First-principles data

At the GFN1-xTB (tight binding) level, In5Al2NP6 [Cm] shows a VRH shear modulus G of 28.17 GPa, an E_Hill of 74.46 GPa, a Poisson's ratio from the Hill-averaged bulk and shear moduli of 0.322 and an empirically estimated Vickers hardness of 4.253 GPa.
According to PET-OMat-S+D3(BJ) (machine-learned potential), Bi5As3Te6 [Pm] has a VRH shear modulus G of 18.47 GPa, an E_Hill of 48.37 GPa, a Γ-point frequency of the computational cell's topmost phonon branch of 173.0 1/cm, an alloy formation enthalpy from the R-3m parent compounds Bi4Te3 and As4Te3 of 47.38 meV atom⁻¹, a Poisson's ratio from the Hill-averaged bulk and shear moduli of 0.310 and a longitudinal wave velocity of the polycrystalline aggregate of 2.911 km/s.
According to PBEsol, Sn4Cu2Ag [#166] has a VRH shear modulus G of 25.32 GPa, an E_Hill of 68.63 GPa, an elastic constant C11 of 109.3 GPa, an elastic constant C12 of 68.95 GPa, an elastic constant C13 of 57.89 GPa and an elastic constant C33 of 123.2 GPa.
At the PET-OMat-S (machine-learned potential) level, Al2In6N4AsP3 [#8] shows a VRH shear modulus G of 20.82 GPa, an E_Hill of 56.31 GPa, a Γ-point frequency of the computational cell's topmost phonon branch of 583.1 1/cm, an alloy formation enthalpy from the Pm parent compounds In3AlN2As2 and In3AlN2P2 of -0.172 meV atom⁻¹, a Poisson's ratio from the Hill-averaged bulk and shear moduli of 0.352 and a longitudinal wave velocity of the polycrystalline aggregate of 4.444 km/s.
According to SevenNet-l3i5 (machine-learned potential), Ni5Ti [#65] has a VRH shear modulus G of 65.41 GPa, an E_Hill of 175.4 GPa, a Poisson's ratio from the Hill-averaged bulk and shear moduli of 0.341, a longitudinal wave velocity of the polycrystalline aggregate of 5.714 km/s, a vt (polycrystal) of 2.808 km/s and a Debye temperature (elastic) of 417.3 K.
According to SevenNet-0+D3(BJ) (machine-learned potential), Al5In2As6Sb [#160] has a VRH shear modulus G of 22.86 GPa, an E_Hill of 61.10 GPa, an elastic constant C11 of 95.96 GPa, an elastic constant C12 of 44.40 GPa, an elastic constant C13 of 42.13 GPa and an elastic constant C33 of 111.9 GPa.
According to PET-OMat-S (machine-learned potential), Sn4Si9C [#8] has a VRH shear modulus G of 37.34 GPa, an E_Hill of 94.45 GPa, a Γ-point frequency of the computational cell's topmost phonon branch of 662.1 1/cm, a Poisson's ratio from the Hill-averaged bulk and shear moduli of 0.265, a longitudinal wave velocity of the polycrystalline aggregate of 5.403 km/s and a vt (polycrystal) of 3.057 km/s.
According to SevenNet-0 (machine-learned potential), Cd8S2O3SeTe2 [#25] (remark: doubtful: it relaxed to a cell whose proportions differ from the given one's by over 8%) has a VRH shear modulus G of 9.50 GPa, an E_Hill of 27.01 GPa, a Γ-point frequency of the computational cell's topmost phonon branch of 335.0 1/cm, a Poisson's ratio from the Hill-averaged bulk and shear moduli of 0.421, a longitudinal wave velocity of the polycrystalline aggregate of 3.535 km/s and a vt (polycrystal) of 1.303 km/s.
At the PET-OMat-S (machine-learned potential) level, SrCa3Au2Zn6 [Pm] shows a VRH shear modulus G of 17.99 GPa, an E_Hill of 47.43 GPa, a Γ-point frequency of the computational cell's topmost phonon branch of 177.4 1/cm, a Poisson's ratio from the Hill-averaged bulk and shear moduli of 0.319, a longitudinal wave velocity of the polycrystalline aggregate of 3.316 km/s and a vt (polycrystal) of 1.712 km/s.
According to PET-OMat-S (machine-learned potential), ordered CaCu4Sb1.5As0.5 [#38] has a VRH shear modulus G of 21.19 GPa, an E_Hill of 58.21 GPa, a Γ-point frequency of the computational cell's topmost phonon branch of 210.9 1/cm, an alloy formation enthalpy from the P42/mnm parent compounds CaCu4Sb2 and CaCu4As2 of 3.232 meV atom⁻¹, a Poisson's ratio from the Hill-averaged bulk and shear moduli of 0.373 and a longitudinal wave velocity of the polycrystalline aggregate of 3.914 km/s.
At the PBEsol level, SrCaLa2Ag2Te6 [Pm] shows a VRH shear modulus G of 20.49 GPa, an E_Hill of 52.25 GPa, a Γ-point frequency of the computational cell's topmost phonon branch of 178.0 1/cm, an alloy formation enthalpy from the P21/m parent compounds CaLaAgTe3 and SrLaAgTe3 of 2.523 meV atom⁻¹, a Poisson's ratio from the Hill-averaged bulk and shear moduli of 0.275 and a longitudinal wave velocity of the polycrystalline aggregate of 3.280 km/s.
According to SevenNet-l3i5 (machine-learned potential), AuAg3O6 [#1] has a VRH shear modulus G of 28.06 GPa, an E_Hill of 73.33 GPa, a Γ-point frequency of the computational cell's topmost phonon branch of 546.9 1/cm, an alloy formation enthalpy from the Fdd2 parent compounds Ag2O3 and Au2O3 of -13.20 meV atom⁻¹, a Poisson's ratio from the Hill-averaged bulk and shear moduli of 0.306 and a longitudinal wave velocity of the polycrystalline aggregate of 3.652 km/s.